Relaxed structures from a DFT study of AlH2F adsorbed on Al-terminated Ni2Al3(10-11)

They can include metastable forms and reference structures, such as a clean host or a free molecule. Learned potentials proposed many of the starting structures, and made any amorphous part.

A slab (Al61FH2Ni30), relaxed in rev-vdW-DF2 with the first 50 atoms held:
94
Lattice="11.7163 0 0 -5.5533 10.3166 0 0 0 25" pbc="T T F"
Al 5.361 1.13 6
Al 1.908 3.193 6
Al -1.546 5.256 6
Al 6.716 7.32 6
Al 3.262 9.383 6
Al 2.685 0.572 6.107
Al 8.154 1.882 6.054
Al -0.769 2.635 6.107
Al 4.7 3.946 6.054
Al 7.493 4.698 6.107
Al 1.246 6.009 6.054
Al 4.039 6.762 6.107
Al -2.208 8.072 6.054
Al 0.585 8.825 6.107
Al 6.055 10.136 6.054
Ni 9.837 0.777 7.418
Ni 6.383 2.841 7.418
Ni 2.929 4.904 7.418
Ni -0.524 6.967 7.418
Ni -3.978 9.031 7.418
Ni 7.162 0.221 7.528
Ni 3.708 2.284 7.528
Ni 0.254 4.348 7.528
Ni -3.2 6.411 7.528
Ni 5.063 8.474 7.528
Al 2.598 0.427 8.839
Al -0.856 2.49 8.839
Al 7.407 4.553 8.839
Al 3.953 6.617 8.839
Al 0.499 8.68 8.839
Al 5.391 1.179 8.892
Al 8.184 1.932 8.946
Al 1.937 3.243 8.892
Al 4.73 3.995 8.946
Al -1.517 5.306 8.892
Al 1.276 6.059 8.946
Al 6.746 7.369 8.892
Al -2.178 8.122 8.946
Al 3.292 9.433 8.892
Al 6.085 10.185 8.946
Ni 7.074 0.074 10.257
Ni 3.62 2.138 10.257
Ni 0.166 4.201 10.257
Ni -3.287 6.264 10.257
Ni 4.975 8.328 10.257
Ni 0.945 1.582 10.366
Ni 9.207 3.645 10.366
Ni 5.753 5.708 10.366
Ni 2.299 7.771 10.366
Ni -1.155 9.835 10.366
Al 8.106 1.796 11.647
Al 4.643 3.862 11.627
Al 1.203 5.923 11.647
Al -2.258 7.99 11.638
Al 2.607 0.439 11.701
Al -0.853 2.502 11.711
Al 7.416 4.577 11.701
Al 6.785 7.412 11.746
Al 0.511 8.699 11.712
Al 5.999 10.044 11.672
Al 5.413 1.22 11.769
Al 1.957 3.275 11.766
Al -1.49 5.347 11.766
Al 3.987 6.672 11.759
Al 3.319 9.487 11.761
Ni 0.843 1.415 13.194
Ni 9.09 3.491 13.174
Ni 2.965 4.963 13.244
Ni 5.629 5.513 13.163
Ni 2.208 7.596 13.212
Ni -1.26 9.646 13.189
Ni 9.901 0.838 13.301
Ni 6.44 2.923 13.256
Ni -0.488 7.047 13.266
Ni -3.945 9.133 13.272
Al 2.761 0.666 14.441
Al 8.027 1.657 14.422
Al 4.531 3.642 14.399
Al 7.513 4.8 14.449
Al 1.089 5.759 14.432
Al 6.62 7.329 14.418
Al -2.415 7.787 14.402
Al 5.405 1.085 14.473
Al -0.756 2.708 14.459
Al 1.877 3.185 14.471
Al -1.57 5.244 14.469
Al 0.604 8.857 14.465
Al 3.235 9.37 14.505
Al 4.021 6.666 14.589
Al 6.001 10.026 14.569
H 3.359 9.264 16.258
F 5.879 9.805 16.41
Al 4.77 8.297 16.579
H 4.858 7.943 18.125

A slab (Al61FH2Ni30), relaxed in rev-vdW-DF2 with the first 50 atoms held:
94
Lattice="11.7163 0 0 -5.5533 10.3166 0 0 0 25" pbc="T T F"
Al 5.361 1.13 6
Al 1.908 3.193 6
Al -1.546 5.256 6
Al 6.716 7.32 6
Al 3.262 9.383 6
Al 2.685 0.572 6.107
Al 8.154 1.882 6.054
Al -0.769 2.635 6.107
Al 4.7 3.946 6.054
Al 7.493 4.698 6.107
Al 1.246 6.009 6.054
Al 4.039 6.762 6.107
Al -2.208 8.072 6.054
Al 0.585 8.825 6.107
Al 6.055 10.136 6.054
Ni 9.837 0.777 7.418
Ni 6.383 2.841 7.418
Ni 2.929 4.904 7.418
Ni -0.524 6.967 7.418
Ni -3.978 9.031 7.418
Ni 7.162 0.221 7.528
Ni 3.708 2.284 7.528
Ni 0.254 4.348 7.528
Ni -3.2 6.411 7.528
Ni 5.063 8.474 7.528
Al 2.598 0.427 8.839
Al -0.856 2.49 8.839
Al 7.407 4.553 8.839
Al 3.953 6.617 8.839
Al 0.499 8.68 8.839
Al 5.391 1.179 8.892
Al 8.184 1.932 8.946
Al 1.937 3.243 8.892
Al 4.73 3.995 8.946
Al -1.517 5.306 8.892
Al 1.276 6.059 8.946
Al 6.746 7.369 8.892
Al -2.178 8.122 8.946
Al 3.292 9.433 8.892
Al 6.085 10.185 8.946
Ni 7.074 0.074 10.257
Ni 3.62 2.138 10.257
Ni 0.166 4.201 10.257
Ni -3.287 6.264 10.257
Ni 4.975 8.328 10.257
Ni 0.945 1.582 10.366
Ni 9.207 3.645 10.366
Ni 5.753 5.708 10.366
Ni 2.299 7.771 10.366
Ni -1.155 9.835 10.366
Al 8.123 1.799 11.644
Al 4.65 3.86 11.634
Al 1.186 5.94 11.643
Al 2.624 0.462 11.746
Al -0.842 2.513 11.723
Al 1.952 3.298 11.749
Al 7.425 4.58 11.713
Al 3.972 6.654 11.719
Al 6.784 7.425 11.713
Al -2.27 7.987 11.686
Al 0.505 8.702 11.718
Al 6.005 10.036 11.689
Al 5.434 1.219 11.755
Al -1.489 5.35 11.774
Al 3.313 9.48 11.771
Ni 0.842 1.419 13.174
Ni 9.092 3.466 13.206
Ni 2.963 5.005 13.249
Ni 5.624 5.504 13.181
Ni 2.195 7.589 13.19
Ni -3.929 9.116 13.234
Ni -1.251 9.66 13.194
Ni 9.943 0.831 13.321
Ni 6.46 2.926 13.262
Ni -0.523 7.086 13.329
Al 6.658 7.337 14.346
Al 5.38 1.111 14.442
Al 8.012 1.567 14.406
Al 1.87 3.208 14.435
Al 4.506 3.625 14.386
Al 1.055 5.751 14.409
Al -0.734 2.725 14.473
Al 7.507 4.788 14.469
Al -1.623 5.29 14.468
Al 4.06 6.772 14.495
Al 0.671 8.918 14.456
Al 3.37 9.31 14.463
Al 2.741 0.681 14.551
Al -2.368 7.953 14.63
Al 6.072 10.008 14.674
F -2.656 8.339 16.441
H -5.263 9.961 16.369
Al -3.489 9.987 16.774
H -3.532 10.06 18.364

A slab (Al61FH2Ni30), relaxed in rev-vdW-DF2 with the first 50 atoms held:
94
Lattice="11.7163 0 0 -5.5533 10.3166 0 0 0 25" pbc="T T F"
Al 5.361 1.13 6
Al 1.908 3.193 6
Al -1.546 5.256 6
Al 6.716 7.32 6
Al 3.262 9.383 6
Al 2.685 0.572 6.107
Al 8.154 1.882 6.054
Al -0.769 2.635 6.107
Al 4.7 3.946 6.054
Al 7.493 4.698 6.107
Al 1.246 6.009 6.054
Al 4.039 6.762 6.107
Al -2.208 8.072 6.054
Al 0.585 8.825 6.107
Al 6.055 10.136 6.054
Ni 9.837 0.777 7.418
Ni 6.383 2.841 7.418
Ni 2.929 4.904 7.418
Ni -0.524 6.967 7.418
Ni -3.978 9.031 7.418
Ni 7.162 0.221 7.528
Ni 3.708 2.284 7.528
Ni 0.254 4.348 7.528
Ni -3.2 6.411 7.528
Ni 5.063 8.474 7.528
Al 2.598 0.427 8.839
Al -0.856 2.49 8.839
Al 7.407 4.553 8.839
Al 3.953 6.617 8.839
Al 0.499 8.68 8.839
Al 5.391 1.179 8.892
Al 8.184 1.932 8.946
Al 1.937 3.243 8.892
Al 4.73 3.995 8.946
Al -1.517 5.306 8.892
Al 1.276 6.059 8.946
Al 6.746 7.369 8.892
Al -2.178 8.122 8.946
Al 3.292 9.433 8.892
Al 6.085 10.185 8.946
Ni 7.074 0.074 10.257
Ni 3.62 2.138 10.257
Ni 0.166 4.201 10.257
Ni -3.287 6.264 10.257
Ni 4.975 8.328 10.257
Ni 0.945 1.582 10.366
Ni 9.207 3.645 10.366
Ni 5.753 5.708 10.366
Ni 2.299 7.771 10.366
Ni -1.155 9.835 10.366
Al 8.099 1.796 11.63
Al 1.193 5.929 11.642
Al 6.009 10.052 11.646
Al 2.602 0.442 11.711
Al -0.844 2.511 11.699
Al 4.655 3.862 11.651
Al 3.964 6.635 11.713
Al -2.263 7.979 11.671
Al 0.513 8.695 11.705
Al 5.411 1.214 11.762
Al 1.963 3.287 11.767
Al 7.439 4.606 11.754
Al -1.479 5.347 11.75
Al 6.768 7.427 11.757
Al 3.317 9.472 11.771
Ni 0.829 1.429 13.18
Ni 6.418 2.897 13.244
Ni 9.088 3.452 13.156
Ni 5.665 5.532 13.22
Ni 2.198 7.585 13.196
Ni -1.256 9.666 13.184
Ni 9.894 0.861 13.26
Ni 2.967 4.987 13.274
Ni -0.49 7.066 13.257
Ni -3.918 9.1 13.277
Al 7.99 1.591 14.405
Al -0.747 2.743 14.445
Al 4.546 3.696 14.436
Al -1.644 5.276 14.431
Al 1.037 5.729 14.407
Al 5.922 9.895 14.415
Al 2.697 0.628 14.468
Al 5.335 1.114 14.466
Al 1.89 3.178 14.468
Al 4.076 6.813 14.462
Al 6.718 7.312 14.499
Al 0.64 8.894 14.459
Al 3.284 9.349 14.476
Al 7.482 4.6 14.578
Al -2.265 7.966 14.578
H 6.891 7.212 16.249
H -2.388 7.81 16.301
Al -3.353 6.301 16.47
F -3.148 5.945 18.089

A slab (Al61FH2Ni30), relaxed in rev-vdW-DF2 with the first 50 atoms held:
94
Lattice="11.7163 0 0 -5.5533 10.3166 0 0 0 25" pbc="T T F"
Al 5.361 1.13 6
Al 1.908 3.193 6
Al -1.546 5.256 6
Al 6.716 7.32 6
Al 3.262 9.383 6
Al 2.685 0.572 6.107
Al 8.154 1.882 6.054
Al -0.769 2.635 6.107
Al 4.7 3.946 6.054
Al 7.493 4.698 6.107
Al 1.246 6.009 6.054
Al 4.039 6.762 6.107
Al -2.208 8.072 6.054
Al 0.585 8.825 6.107
Al 6.055 10.136 6.054
Ni 9.837 0.777 7.418
Ni 6.383 2.841 7.418
Ni 2.929 4.904 7.418
Ni -0.524 6.967 7.418
Ni -3.978 9.031 7.418
Ni 7.162 0.221 7.528
Ni 3.708 2.284 7.528
Ni 0.254 4.348 7.528
Ni -3.2 6.411 7.528
Ni 5.063 8.474 7.528
Al 2.598 0.427 8.839
Al -0.856 2.49 8.839
Al 7.407 4.553 8.839
Al 3.953 6.617 8.839
Al 0.499 8.68 8.839
Al 5.391 1.179 8.892
Al 8.184 1.932 8.946
Al 1.937 3.243 8.892
Al 4.73 3.995 8.946
Al -1.517 5.306 8.892
Al 1.276 6.059 8.946
Al 6.746 7.369 8.892
Al -2.178 8.122 8.946
Al 3.292 9.433 8.892
Al 6.085 10.185 8.946
Ni 7.074 0.074 10.257
Ni 3.62 2.138 10.257
Ni 0.166 4.201 10.257
Ni -3.287 6.264 10.257
Ni 4.975 8.328 10.257
Ni 0.945 1.582 10.366
Ni 9.207 3.645 10.366
Ni 5.753 5.708 10.366
Ni 2.299 7.771 10.366
Ni -1.155 9.835 10.366
Al 8.094 1.818 11.647
Al 1.224 5.925 11.646
Al -2.244 7.981 11.649
Al 5.993 10.068 11.643
Al 2.616 0.463 11.707
Al 5.426 1.218 11.745
Al -0.855 2.516 11.715
Al 4.646 3.852 11.658
Al 3.967 6.648 11.735
Al 6.777 7.441 11.699
Al 0.529 8.695 11.714
Al 1.955 3.287 11.765
Al 7.446 4.625 11.79
Al -1.462 5.343 11.753
Al 3.304 9.488 11.768
Ni 0.818 1.384 13.21
Ni 6.412 2.916 13.231
Ni 9.074 3.474 13.25
Ni 5.627 5.517 13.165
Ni -3.906 9.133 13.227
Ni -1.253 9.655 13.179
Ni 9.889 0.869 13.275
Ni 2.994 4.97 13.279
Ni -0.457 7.053 13.254
Ni 2.209 7.56 13.277
Al 6.822 7.249 14.332
Al 5.345 1.117 14.425
Al 7.974 1.608 14.42
Al -0.717 2.757 14.447
Al -1.662 5.305 14.438
Al 1.042 5.665 14.399
Al -2.324 7.866 14.442
Al 5.885 9.786 14.405
Al 2.73 0.639 14.464
Al 1.919 3.15 14.453
Al 4.572 3.689 14.544
Al 0.635 8.902 14.461
Al 3.272 9.36 14.462
Al 4.109 6.765 14.569
Al 7.416 4.629 14.712
H 4.702 3.855 16.26
F 4.5 6.377 16.353
Al 5.819 5.101 16.743
H 5.882 5.154 18.332

A slab (Al61FH2Ni30), relaxed in rev-vdW-DF2 with the first 50 atoms held:
94
Lattice="11.7163 0 0 -5.5533 10.3166 0 0 0 25" pbc="T T F"
Al 5.361 1.13 6
Al 1.908 3.193 6
Al -1.546 5.256 6
Al 6.716 7.32 6
Al 3.262 9.383 6
Al 2.685 0.572 6.107
Al 8.154 1.882 6.054
Al -0.769 2.635 6.107
Al 4.7 3.946 6.054
Al 7.493 4.698 6.107
Al 1.246 6.009 6.054
Al 4.039 6.762 6.107
Al -2.208 8.072 6.054
Al 0.585 8.825 6.107
Al 6.055 10.136 6.054
Ni 9.837 0.777 7.418
Ni 6.383 2.841 7.418
Ni 2.929 4.904 7.418
Ni -0.524 6.967 7.418
Ni -3.978 9.031 7.418
Ni 7.162 0.221 7.528
Ni 3.708 2.284 7.528
Ni 0.254 4.348 7.528
Ni -3.2 6.411 7.528
Ni 5.063 8.474 7.528
Al 2.598 0.427 8.839
Al -0.856 2.49 8.839
Al 7.407 4.553 8.839
Al 3.953 6.617 8.839
Al 0.499 8.68 8.839
Al 5.391 1.179 8.892
Al 8.184 1.932 8.946
Al 1.937 3.243 8.892
Al 4.73 3.995 8.946
Al -1.517 5.306 8.892
Al 1.276 6.059 8.946
Al 6.746 7.369 8.892
Al -2.178 8.122 8.946
Al 3.292 9.433 8.892
Al 6.085 10.185 8.946
Ni 7.074 0.074 10.257
Ni 3.62 2.138 10.257
Ni 0.166 4.201 10.257
Ni -3.287 6.264 10.257
Ni 4.975 8.328 10.257
Ni 0.945 1.582 10.366
Ni 9.207 3.645 10.366
Ni 5.753 5.708 10.366
Ni 2.299 7.771 10.366
Ni -1.155 9.835 10.366
Al 8.115 1.792 11.635
Al 4.646 3.863 11.632
Al 1.2 5.923 11.633
Al -2.269 7.995 11.635
Al 2.607 0.434 11.7
Al -0.853 2.502 11.699
Al 7.41 4.567 11.7
Al 3.981 6.664 11.745
Al 0.509 8.69 11.701
Al 5.993 10.032 11.681
Al 5.416 1.219 11.764
Al 1.959 3.279 11.759
Al -1.494 5.347 11.764
Al 6.778 7.396 11.806
Al 3.3 9.473 11.806
Ni 0.851 1.426 13.176
Ni 9.082 3.473 13.187
Ni 2.962 4.959 13.229
Ni 5.618 5.524 13.192
Ni 2.202 7.567 13.192
Ni -1.247 9.642 13.188
Ni 9.918 0.854 13.265
Ni 6.451 2.908 13.262
Ni -0.497 7.058 13.262
Ni -3.949 9.139 13.267
Al 2.755 0.643 14.441
Al 8.022 1.578 14.404
Al -0.742 2.729 14.441
Al 4.538 3.642 14.391
Al 7.505 4.793 14.443
Al 1.056 5.724 14.393
Al -2.414 7.81 14.403
Al 0.662 8.878 14.445
Al 5.386 1.09 14.46
Al 1.895 3.176 14.472
Al -1.591 5.258 14.461
Al 6.635 7.337 14.534
Al 3.313 9.322 14.536
Al 3.967 6.641 14.613
Al 6.021 10.081 14.601
H 3.965 6.645 16.276
F 5.984 10.024 16.401
Al 4.962 8.309 16.461
H 4.878 8.176 18.036
